Calculated properties

Y2Pt2Ag (space group P4/mbm) / DFT (r2SCAN) / reflectivity for light of wavelength 450 nm: 46 % / reflectivity for light of wavelength 550 nm: 44 % / reflectivity for light of wavelength 633 nm: 51 % / reflectivity for light of wavelength 650 nm: 54 %
RbNaGa₂Cl₈ (space group R3̄) / r2SCAN+rVV10 / E_above_hull: 0.0 meV atom⁻¹ / cohesive energy (E_coh): 3.30 eV atom⁻¹ / ρ_calc: 2.77 g/cm^3
Ba2Cu5Ga4 (space group Fmmm) / DFT (r2SCAN) / magnitude of CQ(Ga): 25.3 MHz / Ga NQR frequency ν_NQR (highest line): 12.8 MHz
TaSe₂ (space group Pm) / hybrid DFT (HSE06) / maximum absolute local magnetic moment on Ta (atomic-sphere integration): 0.45 Bohr magnetons